DFT results

r²SCAN+rVV10 predicts that initially clean Al(111) after adsorption of 14.5 Cl atoms per nm² (0.83 nm² cell) (remark: a rebuilt layer, which a real surface needn't reach; from a provisional projection) has a back-bond strength as mean ICOHP before modification, Al–Al bonds that stay intact at surface Al bonding to 1 added Cl of -1.91 eV and a final-state average ICOHP of the unbroken back bonds to Al of surface Al atoms having 1 added Cl neighbors of -2.11 eV.